Computed values

ωB97M-V/SMD//B3LYP-D4 with no outer waters run on aqueous-phase [VO(C6H5O7)(H2O)2]−, distorted octahedral, doublet, ligand bound by 1 alcohol O and 2 carboxyl O, protonated at carboxyl O; ligand, in any protonation state: citrate finished: partial charge on V from IAO population analysis = 1.41 e, IAO charge on the citrate ligand = -2.13 e, partial charge of the oxo oxygen in the intrinsic atomic orbital basis = -0.60 e, IAO group charge averaged over the water ligands = 0.16 e, q_IAO(most positive H) = 0.440 e, V atomic spin density = 1.10